Simulation summary

Formula  Case  Functional  Smallest-magnitude principal value of the ¹⁴N hyperfine tensor [MHz]  Nitrogen-14 hyperfine interaction tensor eigenvalue with the middle absolute value [MHz]  A(¹⁴N) principal value (largest in magnitude) [MHz]  Part of the ¹⁴N hyperfine constant a_iso due to core-electron spin polarization [MHz]
aluminum nitride  point defect Hg_Al, charge +1, spin 1, about Cs symmetry, nucleus: N with 3 Al at 1.85 to 1.90 Å and 1 Hg at 2.11 Å, 3.52 Å from the atom with the most spin, mean of 2 alike  HSE  -1.87  -3.49  9.14  -4.57